Computed values

According to HSE06, CdPbS2 in #187 (lattice fixed to that of PbZnS2) has a theoretical E_g of 0.0 eV.
According to PET-OMAD-S (machine-learned potential), TiWN in Cm has an arithmetic mean of the Voigt and Reuss shear moduli of 122.0 GPa, a polycrystalline Young's modulus (Hill) of 316.2 GPa, a ν_VRH of 0.295, a longitudinal acoustic velocity (polycrystalline average) of 6.055 km s⁻¹, a v_t (polycrystal) of 3.262 km s⁻¹ and a Debye temperature from elastic constants of 475.4 K.
At the LAK level, Ni2Pt2SiGe3 in #6 shows a D(E) averaged from about 0.2 eV below to about 0.2 eV above E_F of 0.345 states/eV per atom.
According to HSE06@PBE, an atomically thin sheet of Sn3CdO4 has a theoretical direct gap E_g,dir of 2.614 eV.